Crystal	Space group	Method	Result
La₃BeVS₇	P6₃	r²SCAN	lanthanum phonon band centre 103 cm-1; beryllium phonon band centre 455 cm-1; vanadium phonon band centre 206 cm-1; sulfur phonon band centre 227 cm-1
MgZn₂BeO₄	I4̄2m	r²SCAN	computed electronic band gap 2.77 eV